Calculated properties

compound & method & remark & unrelaxed interfacial cleavage energy [J/m^2] & vertical separation d_z at the interface [Å] & work function Φ of the contact [eV] & vacuum level shift on adding the 2D layer [eV] \\
\hline
monolayer Bi2Se3 in contact with ZrSiTe & r²SCAN+rVV10 & - & 0.260 & 3.452 & 4.917 & 0.120 \\
monolayer Sb2Te3 in contact with Ti (0001) & r²SCAN+rVV10 & the sheet didn't stay whole & 4.388 & 2.142 & 4.612 & -0.128 \\
monolayer WSe2 in contact with Cu (111) & r²SCAN+rVV10 & - & 0.802 & 2.552 & 4.932 & -0.810 \\
monolayer GeS in contact with Zn (0001) & r²SCAN+rVV10 & - & 0.525 & 2.884 & 4.356 & -0.146 \\
monolayer SnO on Ti3C2Cl2 & r²SCAN+rVV10 & - & 0.193 & 3.719 & 4.530 & 0.041 \\
monolayer GaS in contact with TiSe2 & r²SCAN+rVV10 & - & 0.273 & 3.238 & 5.523 & -0.142 \\
monolayer α-In2Se3 (octahedral In down) in contact with Ru (11-20) & r²SCAN+rVV10 & the sheet didn't stay whole & 4.917 & 1.307 & 4.461 & -0.268 \\
monolayer Bi2Se3 in contact with Y (0001) & r²SCAN+rVV10 & the sheet didn't stay whole & 5.240 & 1.864 & 3.368 & 1.419 \\